{"compound": "Ga1 Na1 O4 Si1", "space_group": "P6_3", "method": "r²SCAN shifted to the HSE06 gap", "ordinary index n_o at 589 nm (E ⊥ c)": 1.60, "index of refraction along c at a wavelength of 589 nm": 1.58}
{"compound": "K5NpS6", "space_group": "C2/m", "method": "r²SCAN shifted to the HSE06 gap + SOC", "principal index of refraction at λ = 589 nm with vibration direction 42° from c": 2.28, "refractive index along the b axis at 589 nm": 2.30, "refractive index n at 22° from [100] (λ = 589 nm)": 2.32}
{"compound": "C22H24N2O6S", "space_group": "P1", "method": "r²SCAN+rVV10 shifted to the HSE06 gap", "refractive index n at 34° from [100] (λ = 589 nm)": 1.58, "n(589 nm) at 50° from the b axis": 1.83, "n(589 nm) at 41° from the b axis": 1.87}
{"compound": "Cs2 Pa1 Se6 Y2", "space_group": "C2/m", "method": "r²SCAN+rVV10 shifted to the HSE06 gap", "index of refraction at 589 nm for light polarized perpendicular to the ab-plane": 2.15, "refractive index along the b axis at 589 nm": 2.42, "RI at 589 nm (along a)": 2.43}
{"compound": "Ir1 Na1 Ni1 O4", "space_group": "Imma", "method": "r²SCAN+U shifted to the HSE06 gap", "RI at 589 nm (along a)": 1.98, "refractive index along the b axis at 589 nm": 2.79, "index of refraction along c at a wavelength of 589 nm": 2.20}
{"compound": "Bi1 Ca2 K2 P1", "space_group": "P4mm", "method": "r²SCAN+rVV10 shifted to the HSE06 gap", "ordinary index n_o at 589 nm (E ⊥ c)": 2.94, "index of refraction along c at a wavelength of 589 nm": 3.07}
{"compound": "Fe1 In2 O6 Sc1", "space_group": "R3", "method": "r²SCAN+U shifted to the HSE06 gap", "ordinary index n_o at 589 nm (E ⊥ c)": 2.14, "index of refraction along c at a wavelength of 589 nm": 2.08}
{"compound": "Ac1 O8 Pa1 Si2", "space_group": "I-4m2", "method": "r²SCAN shifted to the HSE06 gap + SOC", "ordinary index n_o at 589 nm (E ⊥ c)": 1.91, "index of refraction along c at a wavelength of 589 nm": 2.00}